First-principles data

1. tungsten molybdenum silicide (W2MoSi6) (C222), under biaxial strain of +3% in the (001) plane: GGA-PBEsol wavenumber of the lowest-lying optical phonon at the Brillouin zone centre (negative if imaginary) 146.6 1/cm
2. Ge1 Si1 Ti2 (Immm): r²SCAN near-Fermi-level density of states (DOS, window half-width ≈ 0.2 eV) 0.559 states/eV per atom, average electron speed at the Fermi level 3.680 10⁵ m/s
3. copper tin arsenide (Cu4SnAs) (P4mm): GGA-PBEsol formation energy from the elements 0.01 eV per atom
4. Hg1 Pb2 S1 Te2 (P3m1): GGA-PBE formation energy from the elements -0.23 eV per atom
5. copper indium scandium oxide (Cu2InScO4) (P-3m1): r²SCAN c33 373.6 GPa, c44 19.84 GPa, Voigt-Reuss-Hill Poisson ratio ν_VRH 0.361, polycrystalline P-wave velocity 6.081 km s⁻¹, shear sound speed (polycrystalline) 2.832 km s⁻¹, Debye characteristic temperature from elastic data 401.9 K
6. Al1 I3 P3 Pt4 Tl1 (P3m1), uniaxial strain ∥ [0001]: -4.5%: r²SCAN near-Fermi-level density of states (DOS, window half-width ≈ 0.4 eV) 0.382 states/eV per atom
7. titanium yttrium aluminum oxide (TiYAl2O6) (P-3m1): WC spin polarization near the Fermi level 100 %, largest atomic spin magnetic moment 0.910 Bohr magnetons
8. gold bromide (AuBr) (P42/ncm): LDA (VWN) me* 0.70 m_0